DFT results

We ran DFT-r2SCAN on Cu7Ag [I4/mmm] and found that its C<sub>abs</sub>/V of a small sphere in water (400–700 nm) is 29 μm²/μm³ and its C<sub>abs</sub>/V of a small sphere in water (700–1350 nm) is 0.96 μm²/μm³.
When Ba3Cr2ZrO9 [C2] is calculated with r2SCAN+U, the hull distance is 67 meV/atom and the density is 6.42 g/cm3.
When LaScAu<sub>2</sub> [P4/mmm] is calculated with DFT-r2SCAN, the interband contribution to ε<sub>2</sub> at 0.5 eV is 53, the interband contribution to ε<sub>2</sub> at 0.75 eV is 46, the interband contribution to ε<sub>2</sub> at 1 eV is 32, the interband contribution to ε<sub>2</sub> at 1.25 eV is 21, the interband contribution to ε<sub>2</sub> at 1.5 eV is 16 and the interband contribution to ε<sub>2</sub> at 2 eV is 14.
When Ra<sub>2</sub>InRuO<sub>6</sub> [Fm-3m] is calculated with r2SCAN shifted to the HSE06 gap, the optical absorption coefficient for vertical transitions at a wavelength of 589 nm is 0.00 per μm and the theoretical maximum power conversion efficiency of a 0.5 μm thick solar cell from direct absorption is 8.5 %.